First-principles data

[GGA-PBEsol] CaNiGe (P4/nmm, #129), gallium dopant on a germanium site, 1 in 8: D(E) averaged from about 0.4 eV below to about 0.4 eV above EF = 0.735 states/eV per atom
[GGA-PBEsol] Co₂AgAl₄ (R-3m, #166), neutral silver-on-cobalt antisite, 28-atom cell: D(E) averaged from about 0.4 eV below to about 0.4 eV above EF = 0.588 states/eV per atom, spin polarization P close to the Fermi level = -7.86 %, net spin magnetic moment per cell = 1.797 μB, largest atomic spin magnetic moment = 0.526 μB
[r²SCAN] Ga3Al2N2Sb3 (Cm), (010) surface, 5.7 Å film: theoretical band gap = 0.81 eV
[HSE06] Pb₃Sn₂SeTe₄ (Imm2, #44): average volume per atom = 32.8 Å3/atom
[GGA-PBEsol] (001) Ba₂PbF₆ surface (Immm, #71), 12.8 Å film: E_vac − E_VBM = 5.33 eV
[LDA] WNbS4 (P-6m2), Re substituting for Nb, 1 in 4: D(E) averaged from about 0.4 eV below to about 0.4 eV above EF = 0.189 states/eV per atom
[GGA-PBEsol] (001) Mn₃P surface (Cmcm, #63), 3.4 Å film (remark: not the ground state): E_vac − EF = 4.41 eV
[GGA-PBEsol] (11-20) IrCo₂NiGa₄ surface (R-3m, #166), 6.2 Å film: net magnetic moment μ = 0.02 Bohr magnetons per atom
[r2SCAN+SOC] Sc5SbBi4 (Immm), neutral Bi vacancy (site 1 of 2), 30-atom cell: D(E) averaged from about 0.4 eV below to about 0.4 eV above EF = 0.316 states/eV per atom
[LDA] Ge₂Si (C2, #5): theoretical band gap = 0.68 eV
[r2SCAN+SOC] (101) Ba₄AgIn surface (P4/mmm, #123), 15.9 Å film: D(E) averaged from about 0.2 eV below to about 0.2 eV above EF = 1.068 states/eV per atom
[r2SCAN+D4] InSiTe₃ (P-31m, #162), sheet, 3 layers: harmonic mean of the directional hole effective masses = 0.315 mₑ
[r²SCAN] NbRh2Al (P4/mmm), (110) surface, 8.1 Å film: mean distance to the closest neighbouring atom = 2.587 Å, slab thickness d between the centres of the outermost atoms = 6.377 Å, minimum distance between any two atoms = 2.518 Å
[r²SCAN] MgSc₆Sn (P-6m2, #187): ρ = 3.657 g/cc, mean distance to the closest neighbouring atom = 3.180 Å, lattice parameter along the a axis = 6.458 Å, unit cell dimension c = 5.190 Å, mean separation ⟨d⟩ between scandium and its 12 closest neighbors = 3.214 Å
[GGA-PBEsol] Pt₄NiAu (P4/mmm, #123) (remark: without LO-TO splitting): maximum zone-center phonon frequency (no LO-TO splitting) = 246 cm⁻¹
[GGA-PBEsol] SnAs, (100) film, about 8 Å thick: lattice parameter along the a axis = 3.965 Å, unit-cell edge length b = 6.137 Å, mean distance to the closest neighbouring atom = 2.695 Å, vertical distance between the top and bottom atoms = 5.843 Å
[HSE06] SnGeBi₄Te₈, antimony dopant on a bismuth site (site 1 of 2) in a sheet, 12.5% Sb: vertical distance between the top and bottom atoms = 11.07 Å, average bond length at the dopant site (6 nearest neighbors) = 3.091 Å, relative change in area per atom = -0.581 %
[r²SCAN] Sr₂Cu₃AuSn₄ (P1, #1): D(E) averaged from about 0.4 eV below to about 0.4 eV above EF = 0.365 states/eV per atom, energy relative to the composition-weighted average of SrCu₂Sn₂ and SrAu₂Sn₂ in their C2/m forms = -0.874 meV per atom
[HISS] La4PdPSeS (P2/m): transverse sound velocity vt of the polycrystalline aggregate = 2.432 km/s, elastic-constant Debye temperature TD = 267.8 K
[HISS] Rb₂KAt₃ (P-3m1, #164): theoretical minimum direct energy gap = 4.170 eV
[AM05] CsLiCd₃O₄ (Cm, #8), neutral cadmium vacancy defect (site 3 of 3), 27-atom cell: theoretical widest DOS gap near the Fermi level EF = 1.130 eV, theoretical energy separation between the highest filled and lowest empty states = 0.000 eV
[GGA-PBEsol] Mn3Ga4 (R-3m), (10-11) surface, 7.1 Å film: net magnetic moment μ = 1.13 Bohr magnetons per atom
[HSE06] Y₂RuAgC (P4/mmm, #123), tantalum dopant on an yttrium site, 1 in 12: D(E) averaged from about 0.4 eV below to about 0.4 eV above EF = 0.338 states/eV per atom
[HSE06] Pb₄SnSe₅ (Immm, #71): theoretical band gap = 0.48 eV